DFT results

With DFT (PBEsol), we obtain for an adsorbed aluminum cluster of 2 atoms on clean RuAl(110) (lowest-energy flat-lying configuration) a smallest Al-Al separation within the cluster of 3.07 Å, a d_min to surface Ru of 2.37 Å, a Bader charge transfer from the cluster to the support (positive when the cluster loses electrons) of 1.99 e, a Hirshfeld-partitioned net spin moment on the supported cluster of 0.0 Bohr magnetons and an adhesion energy from a single-point free-cluster reference at the supported geometry (positive if bound) of 7.57 eV.
With r²SCAN+rVV10, we obtain for an adsorbed aluminum cluster of 6 atoms on clean TiC(100) (lowest-energy flat-lying configuration) a smallest Al-Al separation within the cluster of 2.64 Å, a d_min to surface C of 2.00 Å, a Bader charge transfer from the cluster to the support (positive when the cluster loses electrons) of 3.48 e, a Hirshfeld-partitioned net spin moment on the supported cluster of 0.0 Bohr magnetons and an adhesion energy from a single-point free-cluster reference at the supported geometry (positive if bound) of 12.25 eV.
With r²SCAN+rVV10, we obtain for a 6-atom Al cluster on β-Si3N4(10-10) with 4.5 NH2 and 4.5 NH per nm² (lowest flat-lying form) (remark: the flat form isn't level) a smallest Al-Al separation within the cluster of 2.57 Å, a d_min to surface N of 2.00 Å, a Bader charge transfer from the cluster to the support (positive when the cluster loses electrons) of 0.39 e, a Hirshfeld-partitioned net spin moment on the supported cluster of 0.0 Bohr magnetons and an adhesion energy from a single-point free-cluster reference at the supported geometry (positive if bound) of 3.36 eV.